DFT results

1. tetragonal elemental tantalum in P4_2/mnm, Zn solute: optB86b-vdW on r2SCAN geometries (remark: the same calculation in r2SCAN missed its lab check) equilibrium activation energy of diffusion as an interstitial, from its most stable site 3.66 eV
2. cubic titanium(IV) carbide in Fm-3m, Sn solute, rich limits set by the pure elements or spontaneous vacancies, ignoring other compounds: optB86b-vdW on r2SCAN geometries (remark: not checked against measurements) equilibrium activation energy of diffusion as an interstitial, from its most stable site (Ti-rich) 8.53 eV, equilibrium activation energy of diffusion as an interstitial, from its most stable site (C-rich) 9.40 eV
3. tetragonal Ta4N5 in I4/m, Be solute, rich limits set by the pure elements or spontaneous vacancies, ignoring other compounds: RPBE on r2SCAN geometries (remark: not checked against measurements; this route is in doubt) equilibrium activation energy of diffusion as an interstitial, from its most stable site (Ta-rich) 4.40 eV, equilibrium activation energy of diffusion as an interstitial, from its most stable site (N-rich) 5.97 eV
4. orthorhombic dinickel silicide in Pnma, Al solute, rich limits set by the pure elements or spontaneous vacancies, ignoring other compounds: optB86b-vdW on r2SCAN geometries (remark: not checked against measurements) equilibrium activation energy of diffusion as an interstitial, from its most stable site (Ni-rich) 5.68 eV, equilibrium activation energy of diffusion as an interstitial, from its most stable site (Si-rich) 4.07 eV
5. hexagonal molybdenum monocarbide in P-6m2, Os solute, rich limits set by the pure elements or spontaneous vacancies, ignoring other compounds: PBEsol on r2SCAN geometries (remark: not checked against measurements) equilibrium activation energy of diffusion as an interstitial, from its most stable site (Mo-rich) 10.64 eV, equilibrium activation energy of diffusion as an interstitial, from its most stable site (C-rich) 11.09 eV
6. cubic hafnium(IV) carbide in Fm-3m, Sb solute, rich limits set by the pure elements or spontaneous vacancies, ignoring other compounds: DFT (r2SCAN) (remark: not checked against measurements) equilibrium activation energy of diffusion as an interstitial, from its most stable site (Hf-rich) 9.48 eV, equilibrium activation energy of diffusion as an interstitial, from its most stable site (C-rich) 9.68 eV
7. tetragonal iridium(IV) oxide in P4_2/mnm, Na solute, rich limits set by the pure elements or spontaneous vacancies, ignoring other compounds: RPBE on r2SCAN geometries (remark: not checked against measurements) equilibrium activation energy of diffusion as an interstitial, from its most stable site (Ir-rich) 2.45 eV, equilibrium activation energy of diffusion as an interstitial, from its most stable site (O-rich) 4.27 eV
8. orthorhombic rhodium monosilicide in Pnma, Pd solute, rich limits set by the pure elements or spontaneous vacancies, ignoring other compounds: PBEsol on r2SCAN geometries (remark: not checked against measurements) equilibrium activation energy of diffusion as an interstitial, from its most stable site (Rh-rich) 3.01 eV, equilibrium activation energy of diffusion as an interstitial, from its most stable site (Si-rich) 4.78 eV